Simulation summary

Formula; Case; Theory; Remark; ⁶⁷Zn NMR quadrupolar coupling parameter C_Q [MHz]
a-InGaZnO4 at a low density of 4.75 g/cm³; Zn atom (bonded to 4 O at 1.87 to 2.42 Å), defect-free, melt-quenched sample 7; r2SCAN with semicore states; "such values missed their lab check; a learned potential made the glass"; 50.5